Computed values

[DFT (PBE)] Na2Au [I4/mcm], (101) surface, 11.2 Å film: mean distance to the nearest neighbour = 2.955 Å, distance between the film's outermost nuclei = 9.935 Å, shortest distance between two atoms = 2.837 Å
[DFT (PBEsol)] Pb4 S1 Se1 Te2 (010) [C2/m], 8.8 Å thick film: mean distance to the nearest neighbour = 2.858 Å, distance between the film's outermost nuclei = 6.870 Å, shortest distance between two atoms = 2.735 Å
[PBE+D3(BJ)] Mo2 S3 Se1 [C2/m], atomically thin sheet, 1L nanosheet: mean distance to the nearest neighbour = 2.421 Å, height between the outermost atoms = 3.292 Å, lattice constant a = 3.184 Å, lattice constant b = 5.509 Å
[DFT (PBE)] Ge1 Mg1 Mn1 (100) [P4/nmm], 9.7 Å thick film: mean distance to the nearest neighbour = 2.566 Å, distance between the film's outermost nuclei = 8.072 Å, shortest distance between two atoms = 2.430 Å
[DFT (PBEsol)] Rh1 Te2 (100) [Pnnm], 10.8 Å thick film: mean distance to the nearest neighbour = 2.571 Å, distance between the film's outermost nuclei = 10.30 Å, shortest distance between two atoms = 2.505 Å
[DFT (PBEsol)] Au1 In1 Pd1 Sn1 (11-20) [P3m1], 4.2 Å thick film: mean distance to the nearest neighbour = 2.685 Å, distance between the film's outermost nuclei = 3.092 Å, shortest distance between two atoms = 2.660 Å
[DFT (PBEsol)] AgInGe2O6 [R-3], (11-20) surface, 7.8 Å film: mean distance to the nearest neighbour = 1.874 Å, distance between the film's outermost nuclei = 7.538 Å, shortest distance between two atoms = 1.723 Å
[DFT (PBEsol)] orthorhombic PtSi (010), 5.4 Å thick film: mean distance to the nearest neighbour = 2.382 Å, distance between the film's outermost nuclei = 3.492 Å, shortest distance between two atoms = 2.366 Å
[DFT (PBEsol)] Al2 Ti1 (010) [Cmmm], 18.1 Å thick film: mean distance to the nearest neighbour = 2.712 Å, distance between the film's outermost nuclei = 16.29 Å, shortest distance between two atoms = 2.666 Å
[DFT (PBEsol)] In1 Na1 Se1 Te1 (100) [C2/m], 8.0 Å thick film: mean distance to the nearest neighbour = 2.759 Å, distance between the film's outermost nuclei = 7.182 Å, shortest distance between two atoms = 2.580 Å
[DFT (PBEsol)] In3NPAs [Imm2], (100) surface, 4.0 Å film: mean distance to the nearest neighbour = 2.305 Å, distance between the film's outermost nuclei = 4.470 Å, shortest distance between two atoms = 2.058 Å
[DFT (PBE)] Ni1 Si2 Zr1 (010) [Pmn21], 5.7 Å thick film: mean distance to the nearest neighbour = 2.428 Å, distance between the film's outermost nuclei = 3.839 Å, shortest distance between two atoms = 2.327 Å